Computed values

SCAN+rVV10 run on monoclinic Cd3ZnMg2Se4Te2 (Cm, No. 8) (remark: doubtful: it includes the strain energy of another functional's geometry) finished: ΔH_mix relative to MgZn2Se2Te (P3m1) and MgCd2Se2Te (P3m1) = 7.359 meV per atom